Calculated properties

At the r²SCAN level, ZnHfN₂ (No. 156) shows an aa component of the lattice thermal conductivity tensor at 300 K (BTE with r2SCAN force constants) of 9.46 W m-1 K-1, a lattice thermal cond. κ_latt ∥ b (T = 300 K, r2SCAN, Boltzmann eq.) of 9.46 W m-1 K-1, a r2SCAN BTE lattice thermal conductivity along c at 300 K of 6.99 W m-1 K-1, a Λ at κ_cum/κ_L = 0.5 (r2SCAN phonon BTE, 300 K) of 32.6 nm, an average LTC at 300 K excluding isotope scattering, from r2SCAN Boltzmann transport calculations of 8.75 W m-1 K-1 and a Γ_4ph/Γ_total of heat-carrying phonons (r2SCAN, 300 K) of 9.07 %. According to optB86b-vdW, SbTe₂ (No. 164) has a calculated energy band gap of 0.00 eV.